{"compound": "orthorhombic SrHgSiSe4", "space_group": "Ama2, No. 40", "method": "hybrid DFT (HSE06)", "calculated electronic band gap [eV]": 2.34}